First-principles data

monoclinic Al3NbO12P2 in P2/c
functional: r²SCAN
activation energy for electron hopping: 0.44 eV

monoclinic Ti3Tl4S14 in C2/c
functional: r²SCAN+rVV10
mean atomic volume: 23.1 Å^3/atom

monoclinic VAlZn2N4 in Pc
functional: HSE06
calculated band gap: 3.45 eV

Sb16Se21S3 in P-1, (1-11) surface
functional: r²SCAN+rVV10
surface energy γ: 0.26 J/m2